Computed values

We ran revTPSS on intermetallic ZrTi2Ru3 in P4/mmm and found that its calculated band gap is 0.0 eV. We ran HSE06 on Si in C2/m and found that its calculated band gap is 0.8 eV. In experiments on Si (cubic, Fd-3m), the band gap is 1.11 eV. We ran HSE06 on TaMoSe2Te2 in P3m1 (+0.8% biaxial strain in the (0001) plane) and found that its calculated band gap is 0.0 eV. We ran DD-r2SCANH on rubidium lithium tin chloride (RbLiSnCl6) in P312 and found that its calculated band gap is 6.7 eV.